When orthorhombic Cu3Al (#47) is calculated with r²SCAN, the principal component of the electric field gradient at the aluminum site is -0.63 ×10²¹ V/m², the η_Q(Al) is 0.80, the magnitude of C_Q(Al) is 2.23 MHz and the highest ν_NQR(Al) is 0.610 MHz.

We ran r²SCAN on tetragonal Zr4NbTe4 (#87) and found that its principal component of the electric field gradient at the zirconium site is -4.46 ×10²¹ V/m², its η_Q(Zr) is 0.07, its magnitude of C_Q(Zr) is 19.0 MHz, its highest ν_NQR(Zr) is 5.68 MHz, its principal component of the electric field gradient at the niobium site is -10.4 ×10²¹ V/m² and its η_Q(Nb) is 0.00.

We ran r2SCAN+rVV10 on monoclinic RbNaBeI4 (#11) and found that its principal component of the electric field gradient at the rubidium site is -1.60 ×10²¹ V/m², its η_Q(Rb) is 0.73, its magnitude of C_Q(Rb) is 5.16 MHz, its highest ν_NQR(Rb) is 2.80 MHz, its principal component of the electric field gradient at the sodium site is -0.41 ×10²¹ V/m² and its η_Q(Na) is 0.66.

When NaCe2Br6 (P-31m) is calculated with r2SCAN+U, the principal component of the electric field gradient at the sodium site is 0.084 ×10²¹ V/m², the η_Q(Na) is 0.84, the magnitude of C_Q(Na) is 0.210 MHz, the highest ν_NQR(Na) is 0.117 MHz, the principal component of the electric field gradient at the bromine site is -9.03 ×10²¹ V/m² and the η_Q(Br) is 0.34.

When orthorhombic RbCuCl3 (rubidium copper trichloride) (#60) is calculated with r2SCAN+U+rVV10, the principal component of the electric field gradient at the rubidium site is 2.72 ×10²¹ V/m², the η_Q(Rb) is 0.18, the magnitude of C_Q(Rb) is 8.76 MHz, the highest ν_NQR(Rb) is 4.41 MHz, the principal component of the electric field gradient at the copper site is -15.8 ×10²¹ V/m² and the η_Q(Cu) is 0.31.

We ran r2SCAN+rVV10 on monoclinic C14H12N2O6 (#14) and found that its principal component of the electric field gradient at the nitrogen site is -2.40 ×10²¹ V/m², its η_Q(N) is 0.24, its magnitude of C_Q(N) is 1.19 MHz and its highest ν_NQR(N) is 0.962 MHz.

We ran r2SCAN+rVV10 on monoclinic Sr5CaBi4 (#12) and found that its principal component of the electric field gradient at the calcium site is 4.08 ×10²¹ V/m², its η_Q(Ca) is 0.43, its magnitude of C_Q(Ca) is 4.02 MHz and its highest ν_NQR(Ca) is 0.845 MHz.

When monoclinic TlV3O8 (#11) is calculated with r²SCAN, the principal component of the electric field gradient at the thallium site is -9.28 ×10²¹ V/m² and the η_Q(Tl) is 0.31.

We ran r²SCAN on LaYCo2Si2 (P4mm) and found that its principal component of the electric field gradient at the cobalt site is -4.42 ×10²¹ V/m², its η_Q(Co) is 0.79, its magnitude of C_Q(Co) is 44.9 MHz and its highest ν_NQR(Co) is 8.98 MHz.

When rhombohedral Mg2NiZn3 (#166) is calculated with r²SCAN, the principal component of the electric field gradient at the magnesium site is 0.35 ×10²¹ V/m², the η_Q(Mg) is 0.00, the magnitude of C_Q(Mg) is 1.68 MHz, the highest ν_NQR(Mg) is 0.504 MHz, the principal component of the electric field gradient at the zinc site is -6.05 ×10²¹ V/m² and the η_Q(Zn) is 0.22.

We ran r²SCAN on tetragonal PtIn4 (#123) and found that its principal component of the electric field gradient at the indium site is 16.2 ×10²¹ V/m², its η_Q(In) is 0.12, its magnitude of C_Q(In) is 303 MHz and its highest ν_NQR(In) is 50.4 MHz.

We ran r²SCAN on orthorhombic BaSr2Au4 (#71) and found that its principal component of the electric field gradient at the barium site is 2.78 ×10²¹ V/m², its η_Q(Ba) is 0.01, its magnitude of C_Q(Ba) is 15.9 MHz, its highest ν_NQR(Ba) is 7.94 MHz, its principal component of the electric field gradient at the strontium site is -1.16 ×10²¹ V/m² and its η_Q(Sr) is 0.65.